* tetragonal BaGa₃Ge (#107), wavelength: 200, thickness: 10: r²SCAN, from the optical spectrum plasma energy of the free electrons 4.66 eV
* rhombohedral C₂TaV (#166): r²SCAN, from the optical spectrum plasma energy of the free electrons 4.54 eV
* tetragonal Ba₂F₂GaGe₃ (#115), wavelength: 633, thickness: 10: PBEsol, from the optical spectrum plasma energy of the free electrons 3.39 eV
* BaTl4 (C2/m): r²SCAN, from the optical spectrum plasma energy of the free electrons 3.31 eV
* CoPtO2 (R-3m): r²SCAN, from the optical spectrum plasma energy of the free electrons 4.82 eV
* Ca2AuSiI (R3m), wavelength: 633, thickness: 10: r²SCAN, from the optical spectrum plasma energy of the free electrons 2.08 eV
* MAX-phase GaNTi₂: r²SCAN+rVV10, from the optical spectrum plasma energy of the free electrons 3.79 eV
* half-Heusler AuMgSn (#216): r²SCAN, from the optical spectrum plasma energy of the free electrons 6.78 eV